First-principles data

I₈BrCl₃ (No. 1) / r2SCAN+D3(BJ) (remark: doubtful) / me* 1.73 m_0
CsTlGeCl₅Br (No. 44) / DFT-LDA / me* 0.50 m_0
Ca₂ZnTe₃ (No. 164) / r2SCAN+D4 / me* 0.37 m_0
Be₂SnGeP₂As₂ (No. 5) / TPSS / me* 0.33 m_0
Mg₃SSeTe (No. 8) / HISS+SOC / me* 0.23 m_0
YCuS2 (P3m1) / DFT (PBEsol) / me* 0.66 m_0
AuInS₂ (No. 166) / hybrid DFT (HSE06) / me* 0.22 m_0
RbAuH₂I₄ (No. 23) / hybrid DFT (HSE06) / me* 0.36 m_0
Ga3Al3P4As2 (P3m1) / DFT (r2SCAN) / me* 0.36 m_0
Tl₂SiCl₆ (No. 225) / DFT (r2SCAN) / me* 0.53 m_0
Ba₂CdAl₂O₆ (No. 12) / HISS / me* 0.39 m_0
BaSr2CaSeS3 (Pm) / SG4 (remark: doubtful) / me* 0.41 m_0
LiHg₂TlSe₃S (No. 8) / DFT (r2SCAN) / me* 0.08 m_0
AgGa₃As₂S₂ (No. 115) / v2-sregTM / me* 0.09 m_0
strontium zinc oxide (No. 152) / r2SCAN+D3(BJ) / me* 0.38 m_0
AuGaSTe (No. 24) / HISS / me* 0.10 m_0
LuAgS₂ (No. 5) / DFT (PBEsol) / me* 0.45 m_0
LaAgCdSb₂ (No. 156) / SCAN+rVV10 (remark: doubtful: the gap is so narrow that the bands may be inverted) / me* 0.26 m_0
B₂Al₂PAs₃ (No. 8) / DFT (r2SCAN) (remark: doubtful) / me* 0.26 m_0
InAl₄P₅ (No. 44) / rev-vdW-DF2 (remark: doubtful) / me* 0.35 m_0
Mg₂PbHgTe₄ (No. 156) / r2SCAN+rVV10 / me* 0.17 m_0
RbK₃Po₂ (No. 115) / DFT (r2SCAN) / me* 0.27 m_0
Ga₂Al₄Sb₃As₃ (No. 25) / revTPSS / me* 0.15 m_0
Al₅As₄Sb (No. 119) / DFT (PBEsol) (remark: doubtful) / me* 0.34 m_0